Calculated properties

When Cu<sub>3</sub>Au<sub>3</sub>Zn (#176) is calculated with r²SCAN, the unscreened plasma energy of free electrons is 7.20 eV, the least unscreened plasma energy over polarisations is 6.65 eV, the plasmonic quality −ε1/ε2 at 633 nm is 1.6, the sunlight absorbed by an opaque piece is 21 %, the daylight through a 10 nm film is 35 % and the width of hyperbolic range is 0.00 eV.